Computed values

first-order saddle point on the gas-phase ligand-exchange pathway from SiH(CH3)3 + SiH2Cl2 to SiHCl(CH3)2 + SiH2ClCH3, singlet path
functional: ωB97X-D3(BJ)
magnitude of the imaginary frequency: 187 cm-1
Si-Si distance (additional bond between the two reactants): 2.88 Å
Si-Si Mayer bond order (additional bond between the two reactants): 0.17
total Hirshfeld charge on the first reactant's atoms: 0.29 e

Cl_Te defect in a free-standing GaTe monolayer
functional: dielectric-dependent range-separated hybrid r2SCAN
remark: such values missed their lab check
transition level above valence band (+1/0): 1.72 eV
transition level below conduction band (+1/0): 1.11 eV
transition level relative to the vacuum level (+1/0): -4.37 eV
transition level above valence band (0/-1): 2.05 eV
transition level below conduction band (0/-1): 0.78 eV
transition level relative to the vacuum level (0/-1): -4.04 eV